When recoil-free γ-ray resonance absorption by tin-119 in La3RhPd2Sn3 (space group P-62m, hexagonal) is calculated with DFT-r2SCAN, the δ(Sn) relative to CaSnO3 or SnO2 is 1.79 mm/s, the Sn quadrupole splitting is -0.88 mm/s, the Vzz(Sn) is 9.96 ×10²¹ V/m² and the quadrupole asymmetry parameter for tin is 0.66. When recoil-free γ-ray resonance absorption by tin-119 in Mg4Pd15Sn (space group P4/mmm, tetragonal) is calculated with DFT-r2SCAN, the δ(Sn) relative to CaSnO3 or SnO2 is 1.68 mm/s, the Sn quadrupole splitting is 0.06 mm/s, the Vzz(Sn) is -0.73 ×10²¹ V/m² and the quadrupole asymmetry parameter for tin is 0.00. When the 119Sn Mössbauer spectrum of La2Ag4Ga3Sn (space group P-4m2) is calculated with DFT-r2SCAN, the δ(Sn) relative to CaSnO3 or SnO2 is 1.93 mm/s, the Sn quadrupole splitting is 1.18 mm/s, the Vzz(Sn) is -14.3 ×10²¹ V/m² and the quadrupole asymmetry parameter for tin is 0.00. When recoil-free γ-ray resonance absorption by tin-119 in half-Heusler TiIrSn is calculated with DFT-r2SCAN, the δ(Sn) relative to CaSnO3 or SnO2 is 1.47 mm/s and the Sn quadrupole splitting is 0.00 mm/s. We ran DFT-r2SCAN on recoil-free γ-ray resonance absorption by tin-119 in Ta6FeSn2 (space group P-62m, hexagonal) and found that its δ(Sn) relative to CaSnO3 or SnO2 is 1.51 mm/s, its Sn quadrupole splitting is -0.73 mm/s, its Vzz(Sn) is 8.84 ×10²¹ V/m² and its quadrupole asymmetry parameter for tin is 0.00. We ran r2SCAN+rVV10 on recoil-free γ-ray resonance absorption by tin-119 in LaSnOSe2 (space group P4/nmm, tetragonal) and found that its δ(Sn) relative to CaSnO3 or SnO2 is 2.55 mm/s, its Sn quadrupole splitting is 1.25 mm/s, its Vzz(Sn) is -15.0 ×10²¹ V/m² and its quadrupole asymmetry parameter for tin is 0.00. When the 119Sn Mössbauer spectrum of TiCoCuSn (space group F-43m) is calculated with DFT-r2SCAN, the δ(Sn) relative to CaSnO3 or SnO2 is 1.18 mm/s, the Sn quadrupole splitting is -0.05 mm/s, the Vzz(Sn) is 0.57 ×10²¹ V/m² and the quadrupole asymmetry parameter for tin is 0.00. We ran DFT-r2SCAN on recoil-free γ-ray resonance absorption by tin-119 in NiPdPtSn (space group P4/nmm, tetragonal) and found that its δ(Sn) relative to CaSnO3 or SnO2 is 1.32 mm/s, its Sn quadrupole splitting is 0.10 mm/s, its Vzz(Sn) is -1.25 ×10²¹ V/m² and its quadrupole asymmetry parameter for tin is 0.00. We ran DFT-r2SCAN on recoil-free γ-ray resonance absorption by tin-119 in pyrite-type tin(IV) oxide (space group Pa-3, cubic) and found that its δ(Sn) relative to CaSnO3 or SnO2 is 0.11 mm/s, its Sn quadrupole splitting is -0.89 mm/s, its Vzz(Sn) is 10.7 ×10²¹ V/m² and its quadrupole asymmetry parameter for tin is 0.00. We ran DFT-r2SCAN on recoil-free γ-ray resonance absorption by tin-119 in Cu2AuSn (space group Ama2, orthorhombic) and found that its δ(Sn) relative to CaSnO3 or SnO2 is 1.79 mm/s, its Sn quadrupole splitting is -0.53 mm/s, its Vzz(Sn) is 6.33 ×10²¹ V/m² and its quadrupole asymmetry parameter for tin is 0.14. We ran DFT-r2SCAN on recoil-free γ-ray resonance absorption by tin-119 in Mg2PdSn2 (space group I41/amd, tetragonal) and found that its δ(Sn) relative to CaSnO3 or SnO2 is 1.95 mm/s, its Sn quadrupole splitting is -1.44 mm/s, its Vzz(Sn) is 17.1 ×10²¹ V/m² and its quadrupole asymmetry parameter for tin is 0.33. We ran DFT-r2SCAN on recoil-free γ-ray resonance absorption by tin-119 in AuSn (space group I4/mmm, tetragonal) and found that its δ(Sn) relative to CaSnO3 or SnO2 is 2.54 mm/s, its Sn quadrupole splitting is -0.17 mm/s, its Vzz(Sn) is 1.88 ×10²¹ V/m² and its quadrupole asymmetry parameter for tin is 0.80. When recoil-free γ-ray resonance absorption by tin-119 in double perovskite La2MgSnO6 is calculated with DFT-r2SCAN, the δ(Sn) relative to CaSnO3 or SnO2 is 0.13 mm/s, the Sn quadrupole splitting is 0.14 mm/s, the Vzz(Sn) is -1.46 ×10²¹ V/m² and the quadrupole asymmetry parameter for tin is 0.87. We ran DFT-r2SCAN on recoil-free γ-ray resonance absorption by tin-119 in SnV4S8 (space group F-43m, cubic) and found that its δ(Sn) relative to CaSnO3 or SnO2 is 1.58 mm/s, its Sn quadrupole splitting is -0.01 mm/s, its Vzz(Sn) is 0.073 ×10²¹ V/m² and its quadrupole asymmetry parameter for tin is 0.00. When recoil-free γ-ray resonance absorption by tin-119 in SnAs2Te4 (space group Cmcm, orthorhombic) is calculated with r2SCAN+rVV10, the δ(Sn) relative to CaSnO3 or SnO2 is 3.27 mm/s, the Sn quadrupole splitting is -1.78 mm/s, the Vzz(Sn) is 21.1 ×10²¹ V/m² and the quadrupole asymmetry parameter for tin is 0.30. We ran DFT-r2SCAN on recoil-free γ-ray resonance absorption by tin-119 in Ba3Sn2MoO9 (space group C2/m, monoclinic) and found that its δ(Sn) relative to CaSnO3 or SnO2 is 0.03 mm/s, its Sn quadrupole splitting is 0.15 mm/s, its Vzz(Sn) is -1.85 ×10²¹ V/m² and its quadrupole asymmetry parameter for tin is 0.07.